DFT results

Zr2PbBaO6 in No. 25, +1.6% uniaxial strain along [001], other dimensions held | LAK (remark: doubtful) | hole mass (harmonic mean over directions): 1.820 m_e
TiZrO4 in No. 119, +1% biaxial strain in the (001) plane | DFT-LDA (remark: doubtful) | hole mass (harmonic mean over directions): 2.333 m_e
Al2ScLaO6 in No. 164 | DFT (PBE) | hole mass (harmonic mean over directions): 1.732 m_e
Mo4S4SeTe3 in No. 6 | DFT-LDA | hole mass (harmonic mean over directions): 1.214 m_e
Mg2CaSb2 in No. 164, +2.4% uniaxial strain along [1-100], other dimensions held | PBE+D3 | hole mass (harmonic mean over directions): 0.188 m_e | energy relative to the unstrained cell: 3.140 meV/atom | uniaxial stress, positive in tension: 1.948 GPa
Ga6Al2Te3Se3S2 in No. 6 | r²SCAN+D3(BJ) | hole mass (harmonic mean over directions): 0.379 m_e
PbAg2O2 in No. 15, -1.5% biaxial strain in the (001) plane | vdW-DF-cx (remark: doubtful: it relaxed to a cell whose proportions differ from the given one's by over 8%) | hole mass (harmonic mean over directions): 1.171 m_e | energy relative to the unstrained cell: 1.032 meV/atom | mean in-plane stress, positive in tension: -0.672 GPa
monoclinic ZrLi2O3 in No. 15, -0.5% biaxial strain in the (001) plane | RPBE (remark: doubtful) | hole mass (harmonic mean over directions): 1.496 m_e
Hg2Mg2SeTe3 in No. 42 | r2SCAN meta-GGA | hole mass (harmonic mean over directions): 0.235 m_e
matlockite-type SrFCl in P4/nmm, -2.4% biaxial strain in the (001) plane | revPBE | hole mass (harmonic mean over directions): 1.504 m_e
Sn2GeSiO8 in No. 35 | DFT (PBEsol) | hole mass (harmonic mean over directions): 1.472 m_e
NbTaSb2O10 in No. 6, +2.4% biaxial strain in the (001) plane, other dimensions held | DFT (PBEsol) (remark: doubtful: the gap is so narrow that the bands may be inverted) | hole mass (harmonic mean over directions): 2.405 m_e